First-principles data

crystal & symmetry & functional & result & experimental value \\
\hline
BaCu2(AsO4)2 & P2_1/c & r²SCAN & formation energy -1.57 eV per atom & - \\
AuZnGa & F-43m & r²SCAN & permittivity at 633 nm (ε1) -19; permittivity at 633 nm (ε2) 8.2 & - \\
Pd5Pt5Cu2 intermetallic & C2/m & r²SCAN & interband ε2 (0.5 eV) 165; interband ε2 (0.75 eV) 90; interband ε2 (1 eV) 57; interband ε2 (1.25 eV) 41; interband ε2 (1.5 eV) 31; interband ε2 (2 eV) 20 & - \\
C14H14CdCl2N2O4 & P-1 & r2SCAN+rVV10 & gap slope with pressure -139 meV/GPa; theoretical gap slope with log volume 1.94 eV; theoretical least direct gap slope with log volume 1.52 eV; hydrostatic bulk modulus 13.9 GPa & - \\
CoNi intermetallic & R-3m & r²SCAN & shear modulus 107 GPa; Young's modulus 277 GPa; Poisson ratio 0.29; density 9.22 g/cm³; hydrostatic bulk modulus 222 GPa; universal anisotropy index 1.1 & CoNi (fcc, Fm-3m): shear modulus 69.6 GPa, Young's modulus 183.4 GPa (tensile test) \\
calcium manganese oxide (Ca4Mn2O7) & Cmce & r2SCAN+U & largest spin moment within a sphere 3.06 μB; best other order less best altermagnet -42 meV per magnetic atom & - \\
sodium bismuth tin sulfide (NaBiSnS3) & P2_1/m & r2SCAN+rVV10 & electron mass within layers 0.43 m_e; electron density of states mass 0.88 m_e; effective density of conduction states at 300 K 2.1e+19 per cm³; distance to the next conduction band 0.64 eV; hole mass 1.0 m_e; hole mass within layers 1.7 m_e & - \\
Y3Fe3Bi intermetallic & P6_3/m & r²SCAN & field gradient Vzz (Y) -5.15 ×10²¹ V/m²; field gradient's asymmetry (Y) 0.84; field gradient Vzz (Fe) 2.30 ×10²¹ V/m²; field gradient's asymmetry (Fe) 0.28; field gradient Vzz (Bi) -32.8 ×10²¹ V/m²; field gradient's asymmetry (Bi) 0.00 & - \\
KTl & Cmce & r2SCAN shifted to the HSE06 gap & refractive index at long wavelengths 4.73; electronic permittivity 22.4; refractive index at 589 nm 2.16; birefringence at long wavelengths 0.842; birefringence at 589 nm 0.201; onset of direct absorption at 1 per μm 0.57 eV & - \\
SiF4 & I-43m & r2SCAN+rVV10 & field gradient Vzz (Si) 0.00 ×10²¹ V/m²; field gradient Vzz (F) 11.7 ×10²¹ V/m²; field gradient's asymmetry (F) 0.00 & - \\
ScAu2Zn3 & P6/mmm & r²SCAN & permittivity at 633 nm (ε1) -2.1; permittivity at 633 nm (ε2) 11 & - \\
FeIr5 intermetallic & Cm & r²SCAN & largest spin moment within a sphere 3.25 μB & - \\